Compound  Symmetry  Case  Method  Remark  Result  experiment
Mn2SbAs  P-6m2, hexagonal  -  PW91  -  magnetic moment 1.47 μ_B/atom  -
MgTe3  P-42_1m, tetragonal  (1 0 0) slab, 15.5 Å thick  hybrid DFT (HSE06)  doubtful: the cells may differ in a second way, such as a distortion that only some of them made, so their differences needn't come from the stated change  valence band maximum below the vacuum level 5.12 eV  -
HfTiGe2Si2  F222  (110) surface, 6.5 Å film  DFT-PBE  doubtful: it includes the strain energy of another functional's geometry  E_surf 1.60 J/m²  -
TaVN  P4/nmm, tetragonal  -  DFT-PBE  -  softest optical mode frequency at q = 0 (negative if unstable) 105.8 1/cm  -
Pt2BiSn  P-6m2, hexagonal  -  DFT-PBE  -  lattice parameter a 4.303 Å; cell length c 5.556 Å; D_calc 13.38 g/cm³; mean nearest-neighbour (NN) spacing 2.782 Å; average bond length from Pt to its 8 closest atoms 2.829 Å  -
TiMoGeSi3  C2, monoclinic  (1 0 0) slab, 8.3 Å thick  DFT-PBEsol  -  DOS within ~0.2 eV of EF 0.578 states/eV per atom  -
InAl2P2As  P3m1, trigonal  oxygen on the phosphorus site (O_P) (next to 1 Al and 3 In), 1 out of 8  DFT-PBEsol  -  lattice parameter a 3.973 Å; cell length c 9.694 Å; average nearest-neighbor distance at the 4-coordinate dopant site 2.217 Å; relative variation of the volume per atom -3.445 %  -
MgZn4S5  R3m, rhombohedral  -  DFT (LDA)  -  calculated minimum vertical band gap 2.142 eV  -
CdZn3O4  Cm, monoclinic  neutral oxygen vacancy (V_O) (site 5 of 8), 32-atom cell, chemical potentials of the pure elements  DFT (r2SCAN)  doubtful: it includes the strain energy of another functional's geometry  E_f 4.37 eV  -
LaYTe6  Amm2  sheet, 1 layer  PBE+D3(BJ)  -  E_vac − EF 4.86 eV  -
rock-salt NaBr  Fm-3m, cubic  (1 1 0) slab, 4.2 Å thick  HSE06@PBE  -  calculated band gap 5.00 eV  bulk NaBr (rock-salt, Fm-3m): band gap 7.5 eV (approximate)
NbWTi2O8  Cmmm, orthorhombic  -  DFT-PBE  -  DOS within ~0.4 eV of EF 0.497 states/eV per atom  -